First-principles data

crystal	space group	case	functional	remark	result
diffusion of the pair of substitutional B and a vacancy on Si sites in bulk tetragonal WSi2	-	-	r²SCAN	this method missed its lab check	migration barrier Em 0.70 eV
Ni2Al3	P-3m1	vacancy-assisted vanadium migration, on the Al sublattice, in a pair with one Al vacancy	PBEsol on r²SCAN geometries	not checked against measurements; an upper bound; activation energies built on it missed their lab check	barrier to migration parallel to the (001) plane 0.80 eV; upper bound on the barrier to 3D long-range migration, Em 0.99 eV; highest saddle-point energy for solute jumps, relative to the most stable solute–vacancy pair 0.80 eV
Ti3SiC2	P6_3/mmc	vacancy-assisted Ir migration, on the Si sublattice, in a pair with one Si vacancy	optB86b-vdW on r²SCAN geometries	not checked against measurements; activation energies built on it missed their lab check	barrier to migration parallel to the (001) plane 0.73 eV; highest saddle-point energy for solute jumps, relative to the most stable solute–vacancy pair 0.28 eV
diffusion of the pair of substitutional Ti and a vacancy on Al sites along the (112)[1-10] symmetric tilt grain boundary in θ-CuAl2	-	-	RPBE	not checked against measurements; the defect's lowest form includes an antisite, and might come apart; a path might leave an antisite behind; a lower path may exist	migration energy along [1-10] 1.75 eV; migration energy along [11-1] 1.75 eV; minimum migration barrier over directions, relative to the bulk value 0.42 eV; migration barrier in the easiest direction minus the bulk's, plus the segregation energy -0.10 eV
Mo3Si	Pm-3n	vacancy-assisted Na migration, on the Mo sublattice, in a pair with one Mo vacancy	PBEsol on r²SCAN geometries	not checked against measurements; activation energies built on it missed their lab check	migration energy along [010] 3.56 eV; upper bound on the barrier to 3D long-range migration, Em 3.80 eV; highest saddle-point energy for solute jumps, relative to the most stable solute–vacancy pair 3.56 eV
MoN	Pnma	vacancy-assisted Be migration, Mo-site substitution plus Mo vacancy, b < c < a cell convention	optB86b-vdW on r²SCAN geometries	not checked against measurements; the perfect host can distort, which makes this less sure; a structure wasn't relaxed in its final electronic state; activation energies built on it missed their lab check	migration energy along [010] 3.17 eV; upper bound on the barrier to 3D long-range migration, Em 3.45 eV; highest saddle-point energy for solute jumps, relative to the most stable solute–vacancy pair 3.17 eV
TaN	P-6m2	Fe hopping between interstitial positions	RPBE on r²SCAN geometries	not checked against measurements; a lower path may be missing	barrier to migration parallel to the (001) plane 3.57 eV; upper bound on the barrier to 3D long-range migration, Em 3.91 eV; solution energy at the highest saddle point, relative to bulk Fe 10.33 eV
Ti	P6_3/mmc	vacancy-assisted Be migration, on the Ti sublattice, in a pair with one Ti vacancy	r²SCAN	not checked against measurements	barrier to migration parallel to the (001) plane 1.07 eV; upper bound on the barrier to 3D long-range migration, Em 1.28 eV; highest saddle-point energy for solute jumps, relative to the most stable solute–vacancy pair 1.07 eV; solute–vacancy binding enthalpy at 0 K (positive when the pair is bound) 0.04 eV
NbC	Fm-3m	vacancy-assisted Ni migration, on the Nb sublattice, in a pair with one Nb vacancy	r²SCAN	not checked against measurements; a lower path may be missing; activation energies built on it missed their lab check	migration barrier in all three dimensions 3.72 eV; highest saddle-point energy for solute jumps, relative to the most stable solute–vacancy pair 0.67 eV
IrAl	Pm-3m	vacancy-assisted Ti migration, on the Al sublattice, in a pair with one Al vacancy	optB86b-vdW on r²SCAN geometries	not checked against measurements; activation energies built on it missed their lab check	migration barrier in all three dimensions 3.32 eV; highest saddle-point energy for solute jumps, relative to the most stable solute–vacancy pair 3.32 eV
diffusion of the pair of substitutional Cu and a vacancy on Ni sites along the Σ7 (321)[-111] symmetric tilt grain boundary in CsCl-type NiAl	-	-	GGA-PBEsol	not checked against measurements	migration energy along [-111] 2.08 eV; migration energy along [1-45] 2.11 eV; minimum migration barrier over directions, relative to the bulk value -0.59 eV; migration barrier in the easiest direction minus the bulk's, plus the segregation energy -0.92 eV
TiC	Fm-3m	Be migration by the interstitial mechanism	RPBE on r²SCAN geometries	not checked against measurements	migration barrier in all three dimensions 1.94 eV; solution energy at the highest saddle point, relative to bulk Be 4.20 eV
diffusion of the pair of substitutional S and a vacancy on Si sites along the coincidence interface of Si-terminated CoSi2(111) with β-Si3N4(0001)	-	commensurate 4:1 interface supercell, rotated 0°, Si3N4 strained -1.2%/-1.2%	GGA-PBEsol	the same calculation in r2SCAN missed its lab check; an idealized interface; depends on the coverage, as the cell is narrow	migration energy along [-101] 1.98 eV; migration energy along [1-21] 1.98 eV; minimum migration barrier over directions, relative to the bulk value 0.12 eV; migration barrier in the easiest direction minus the bulk's, plus the segregation energy -0.53 eV
diffusion of the pair of substitutional B and a vacancy on Si sites along the (112)[1-10] symmetric tilt grain boundary in C11b MoSi2	-	-	r²SCAN	not checked against measurements	migration energy along [1-10] 2.09 eV; migration energy along [11-1] 2.46 eV; minimum migration barrier over directions, relative to the bulk value 1.48 eV; migration barrier in the easiest direction minus the bulk's, plus the segregation energy -1.59 eV